Simulation summary

HSE06 hybrid DFT predicts that the (101) surface of TaV2Mn3 [P4/mmm] (8.3 Å film) has an E_vac − EF of 4.04 eV. WC predicts that the (100) surface of Pb4CdS3Se2 [I4mm] (6.3 Å film) (remark: doubtful) has an E_vac − EF of 4.22 eV. HSE06 hybrid DFT predicts that Sb_Fe in tetragonal BaLa₂FeS₅ [I4/mcm] (1/4 substitution) (remark: doubtful) has a calculated largest gap near EF of 0.862 eV. vdW-DF2 predicts that orthorhombic NbCoAs(010) [Pnma] (slab thickness = 5.6 Å) (remark: doubtful: it includes the strain energy of another functional's geometry) has an E_surf of 1.35 J m⁻². GGA-PBEsol gives neutral V_As in orthorhombic AlB₂PAs₂ [Imm2] (supercell size: 30 atoms) a calculated largest gap near EF of 0.501 eV and a calculated E_LUMO − E_HOMO of 0.000 eV. HSEsol predicts that TaNb4Si3 [I4/mcm] has a DOS within ~0.4 eV of EF of 0.407 states/eV per atom. GGA-PBEsol gives tetragonal FePt₄Pd [P4/mmm] an atomic volume of 14.4 Å3/atom. r2SCAN meta-GGA predicts that F substituting for O (2-fold site) in MgMoO4 [C2/c] (1 in 24) has a total magnetic moment per cell of 1 Bohr magnetons and a highest spin moment of any atom of 0.494 Bohr magnetons. r2SCAN meta-GGA gives tetragonal HfRh₆Sb [P4/mmm] a DOS within ~0.4 eV of EF of 0.676 states/eV per atom. HSE06 hybrid DFT gives Cl substituting for C in Ti2GaC MAX phase [P63/mmc] (1 in 8) a DOS within ~0.4 eV of EF of 0.315 states/eV per atom. optPBE-vdW predicts that neutral V_Ti (next to 1 C and 5 N) in tetragonal Ti₂NbCN₂ [I4mm] (supercell size: 54 atoms) has a DOS within ~0.4 eV of EF of 0.342 states/eV per atom. MACE-MPA-0 (machine-learned potential) predicts that cubic ZrFeRhGa [F4̄3m] has an atomic volume of 15.1 Å3/atom.